Crystal & Symmetry & Case & Theory & Q$_{Bader}$(Au), q = -1 [e] & Q$_{Bader}$(Au), q = -2 [e] \\
\hline
Ga7AlAs8 & F-43m & Au on Ga's site, an ordered alloy, on the 4a site with 4 As neighbours at a mean 2.46 Å & r2SCAN meta-GGA & -0.28 & -0.32 \\